DFT results

crystal & space group & case & functional & remark & result \\
\hline
cubic Y2O3 & Ia-3 & Al on Y's site next to N on O's site, in its lowest form at each charge & HSE06 & the supercell may bias an open shell's anisotropy; not checked against measurements & slope of the formation energy with tensile biaxial strain in the (001) plane (charge +2, Fermi level at the valence band top, minimum over orientations) -9 meV/%; slope of the formation energy with tensile biaxial strain in the (001) plane (charge +2, Fermi level at the valence band top, maximum over orientations) 70 meV/%; slope of the formation energy with tensile strain under uniaxial stress along [110] (charge +2, Fermi level at the valence band top, minimum over orientations) -48 meV/%; slope of the formation energy with tensile strain under uniaxial stress along [110] (charge +2, Fermi level at the valence band top, maximum over orientations) 104 meV/% \\
a-In–Ga–Zn–O with cation ratio In:Ga:Zn = 5:1:6 & - & Zn atom (neighbours O at 1.91, 1.91 and 2.15 Å; nearest metal Ga at 2.78 Å; 1.67 Å from the defect) at an O vacancy holding one H (charge 0; as H on metal; the missing O was bonded to 1 In, 1 Ga and 1 Zn; nearest metals Zn at 1.7 Å, Ga at 1.8 Å, In at 2.3 Å, Zn at 3.4 Å and Zn at 3.5 Å) & r2SCAN & a learned potential made the glass; it may ionize in a larger cell; this form is never the stable one in HSE06 & net s spin on the atom (in its PAW sphere) 0.027 electrons; net p spin on the atom (in its PAW sphere) 0.041 electrons; net d spin on the atom (in its PAW sphere) 0.018 electrons \\